First-principles data

tetragonal Y₂Zn₂Cd in P4/mbm by PET-OMAD-S (machine-learned potential) (remark: without LO-TO splitting) => ω_max(Γ) 205 cm-1
rhombohedral Pb₂Nd₂ZnW₂O₁₂ in R-3 by HSE06 => maximum local spin moment 2.826 Bohr magnetons
monoclinic Sb₂AsS₂ in C2/m, +4.5% biaxial strain in the (100) plane, other dimensions held by HSE06+D3 => computed minimum direct band gap 0.914 eV, strain energy 25.07 meV atom⁻¹, average in-plane stress (tensile positive) 3.378 GPa
tetragonal Zr₃Pt₄As₄ in I-42m by HSE06 (remark: doubtful: it includes the strain energy of another functional's geometry) => formation energy from the elements -1.0 eV per atom